EAM (force field) predicts that TaPt (No. 129) ((100) in-plane biaxial strain of -3%) has an average volume per atom of 16.9 Å^3/atom.
BEEF-vdW predicts that L11 PdAg has an average volume per atom of 17.0 Å^3/atom.
PET-OMat-S (machine-learned potential) predicts that In3Ga4NAs6 (No. 8) has an average volume per atom of 24.0 Å^3/atom.
HISS gives Rb2MoF4Br2 (No. 139) an average volume per atom of 25.0 Å^3/atom.
DFT (LDA) predicts that TaNbMoP3 (No. 8) has a density of states N(E) averaged over approximately EF ± 0.2 eV of 0.388 states/eV per atom.
DFT (r2SCAN) gives Ta2Ti2Ir3Rh (No. 69) a lowest q = 0 optical phonon frequency ν_opt (minus sign if imaginary) of 28.43 1/cm.
AM05 gives ordered Cd0.25Hg0.25Zn0.5Te (No. 156) (remark: doubtful: it includes the strain energy of another functional's geometry) a formation energy per atom of -0.33 eV atom⁻¹.
HISS+SOC gives Ga3Al3B2As8 (R3m) a theoretical minimum direct band gap of 0.978 eV.
PBEsol+DMFT gives V2CrMoPt8 (Fmmm) (remark: not the ground state) a largest screened d-shell local moment in the paramagnetic phase of 2.066 μ_B, a largest instantaneous d-shell moment m_inst of 2.847 μ_B and a quasiparticle mass enhancement 1/Z of 2.051.
hybrid DFT (HSE06) predicts that Ni2TaAl3 (No. 65) has a formation energy per atom of -0.40 eV atom⁻¹.
MACE-MPA-0 (machine-learned potential) gives Ba2SnPbO6 (No. 12) a lowest q = 0 optical phonon frequency ν_opt (minus sign if imaginary) of 41.57 1/cm.
SCAN gives CrIr3 (No. 221) (+1% [111] uniaxial strain) a density of states N(E) averaged over approximately EF ± 0.2 eV of 0.672 states/eV per atom, an average electron speed at the Fermi level of 5.854 10⁵ m/s, a spin polarization near EF of 38.55 % and a largest local magnetic moment (spin contribution) of 2.342 μ_B.